{"formula": "CaAu2Si", "sg": "R-3m", "case": "on the lattice of CaCu2Si", "xc": "HSE12s", "electronic density of states near the Fermi level (within about 0.2 eV) [states/eV per atom]": 0.348, "mean Fermi velocity ⟨vF⟩ [10⁵ m/s]": 8.952}
{"formula": "InAlPAs", "sg": "P3m1", "xc": "WC", "calculated minimum direct band gap [eV]": 0.867}
{"formula": "Na2ZnGeSeS3", "sg": "Cm", "xc": "B1WC", "calculated band gap Eg [eV]": 2.19}
{"formula": "molybdenum diphosphide (MoP2)", "sg": "C2/m", "xc": "PBEsol", "electronic density of states near the Fermi level (within about 0.2 eV) [states/eV per atom]": 0.221, "Voigt–Reuss–Hill shear modulus [GPa]": 126.2, "polycrystalline Young's modulus (Hill) [GPa]": 311.4, "Voigt-Reuss-Hill Poisson ratio ν_VRH": 0.234, "polycrystalline longitudinal sound velocity [km/s]": 7.714, "transverse wave speed cT in a polycrystalline solid [km/s]": 4.545}